HfRhCu2 (space group I4/mmm) was studied in r2SCAN, where its enthalpy of formation equals -0.48 eV atom⁻¹.
CuSn12Si16As3 (space group P1) was studied in r2SCAN, where its net magnetic moment μ equals 0.00 μB/atom.